Calculated properties

Formula & Symmetry & Functional & Bulk modulus [GPa] \\
\hline
monoclinic Sn₄S₆TeSe & Pm & rVV10 & 33 \\
tetragonal intermetallic Ta₃Li₂ & I4/mmm & hybrid DFT (HSE06) & 63 \\
tetragonal intermetallic Hf₂InGa & P4/mmm & WC & 118 \\
monoclinic zinc vanadium oxide (Zn₂VO₄) & C2/m & DFT-PBEsol & 97 \\
cubic intermetallic TiMnCoSn & F4̄3m & HISS & 211 \\
rhombohedral rubidium mercury phosphide (Rb₄HgP₂) & R3̄m & hybrid DFT (HSE06) & 15 \\
tetragonal intermetallic Rh₄Zn₃Al & I4/mmm & hybrid DFT (HSE06) & 195 \\
rhombohedral intermetallic Ba₂Ag & R3̄m & PET-OMAD-S (machine-learned potential) & 10 \\